Simulation summary

compound & case & theory & remark & (+2/+1) charge transition level above the VBM of monoclinic ZrO2 [eV] & thermodynamic transition level (+2/+1) below the monoclinic ZrO2 CBM [eV] & defect level (+2/+1) above E_V of a-SiO2 [eV] & (+2/+1) charge transition level below the CBM of amorphous SiO2 [eV] \\
\hline
O vacancy in the near-interface region of crystalline monoclinic ZrO2(001) on amorphous SiO2 & within a-SiO2, 6.2 Å beyond interface 2, first shell of 2 Si & hybrid DFT (HSE06) & one site in one model; a metastable level; includes a wider rearrangement of the stack; not converged with the cell's size; this method missed its lab check & 3.26 & 1.94 & 3.87 & 3.60 \\